Formula & Symmetry & Theory & Remark & Result \\
\hline
β-Ge3N4 & P63/m & r²SCAN & - & temperature derivative of the energy gap at 300 K -0.65 meV/K; ΔE$_{g}$(ZPR) -436 meV; band-gap renormalisation ΔE$_{g}$ at T = 300 K -540 meV; E$_{g}$(300 K) − E$_{g}$(0 K) -104 meV; average ion-clamped dielectric constant 4.80 \\
CaIn$_{2}$As$_{2}$ & No. 166 & r²SCAN+SOC & The undoped crystal's own electrons and holes change the coefficient by 10 μV/K or more up to 10¹⁸ per cm³ at 600 K and up to 10¹⁹ at 900 K, and the second set's often at heavier doping and lower temperature too. Those values hang on the gap, and on giving electrons and holes the same relaxation time. r2SCAN usually makes a gap too narrow. HSE06 gives these bands a gap of 0.45 eV & undoped Seebeck coefficient at 300 K in the density-of-states scattering model -477 uV/K; undoped Seebeck coefficient at 600 K in the density-of-states scattering model -220 uV/K; undoped Seebeck coefficient at 900 K in the density-of-states scattering model -106 uV/K \\